Compound; Space group; Case; Theory; Remark; Result
SiH(CH3)3* dissociation to SiH(CH3)2* + CH3* on CH3-precovered Ir(111) (7.8 CH3 nm⁻²); -; A = 1.03 nm²; harmonic transition-state theory on r2SCAN+rVV10//rev-vdW-DF2; "the same calculation in rev-vdW-DF2 missed its lab check on clean surfaces' barriers; only an estimate, as no saddle converged; may be too fast, as any rise to the separated fragments isn't counted"; "log10 of the forward rate constant in s⁻¹ (200 °C) -18.6; log10 of the forward rate constant in s⁻¹ (300 °C) -13.5; log10 of the forward rate constant in s⁻¹ (400 °C) -9.8; log10 of the reaction probability per collision from the gas (300 °C, if the layer doesn't block it) -26.0"
SiH3N(CH3)2* → SiH2N(CH3)2* + H* on F-precovered, Si-terminated Mo3Si(110) (14.8 F/nm²); -; A = 1.35 nm²; optB88-vdW//rev-vdW-DF2; "the same calculation in rev-vdW-DF2 missed its lab check on clean surfaces' barriers; the surface itself rearranges; counts from the reactant's rearranged layer; the top may be too high, as its layer is in a higher form than the reactant's; may include a further rebuilding of the surface; any barrier to entering the layer is left out; the saddle is mainly another motion than the bond's breaking"; energy of the transition state relative to the gas-phase reactant 0.24 eV
rutile (titanium dioxide); -; Os replacing Ti (Os_Ti), charge +2, spin 1, about C2h symmetry, nucleus: Ti with 6 O at 1.84 to 2.09 Å, 3.05 Å from the atom with the most spin, mean of 2 alike; r2SCAN on HSE06 geometries; "hardly checked against measurements for such a metal; in a test radical the isotropic part was over 25% off the all-electron value"; "isotropic ⁴⁷Ti hyperfine coupling a -6.48 MHz; axial ⁴⁷Ti hyperfine coupling b (A∥ = a + 2b) -0.67 MHz"
wurtzite AlN; P63mc; Be on Al's site next to S on N's site, charge +1, spin 1/2, about Cs symmetry, nucleus: Al with 4 N at 1.89 to 1.90 Å, 2.85 Å from the atom with the most spin; HSE06 hybrid DFT; the isotropic part lacks core polarization; "principal ²⁷Al hyperfine value (smallest in size) 6.15 MHz; principal ²⁷Al hyperfine value (middle in size) 6.16 MHz; principal ²⁷Al hyperfine value (largest in size) 7.39 MHz"